Aluminum atoms randomly occupying tantalum lattice sites in cubic Ta (Im-3m) (N_defects/N_sites = 3.0/100, static ions, directional average) was studied in r²SCAN + Kubo-Greenwood on PBEsol geometries (remark: not checked against measurements), where its residual resistivity ρ0 equals 15.8 uOhm cm and its ρ_res/c (c = defect concentration) equals 5.3 μΩ cm per % of sites.

Within PBEsol + Kubo-Greenwood, randomly distributed N vacancies in cubic TiN (titanium nitride) (Fm-3m) (c = 5.8/100 per lattice site, or 12% relative to N sites only, static ions, directional average) (remark: not checked against measurements) is found to have a residual resistivity ρ0 of 77.8 uOhm cm and a ρ_res/c (c = defect concentration) of 13 μΩ cm per % of sites.